First-principles data

- As2 Au3 Rb3 (R-3m, rhombohedral): r²SCAN+rVV10 calculated density 7.09 g/cm^3, decomposition energy (negative if stable) -66 meV/atom, atomisation energy per atom 3.05 eV atom⁻¹
- FeNbO4 (ferric niobate) (C2/m, monoclinic): r2SCAN bulk modulus B_0 177 GPa
- Fe1 Ir2 (Immm, orthorhombic): r2SCAN V/N 13.6 Å³/atom
- SrSn3S4 (Pm): HSE06, with r²SCAN's spin-orbit correction calculated band gap energy E_g of the photodiode material 1.03 eV